Computed values

10H-PbI₂ (space group P3m1, trigonal) by rev-vdW-DF2 -> calculated direct band gap 2.128 eV; vs experimental value: PbI2 (P-3m1): band gap 2.5 eV
BaLa2ZrO6 (space group P21/c) by PBEsol -> θD^el 349.4 K